CaMgY2O8 (Cm) by r²SCAN -> formation energy from the elements -2.5 eV per atom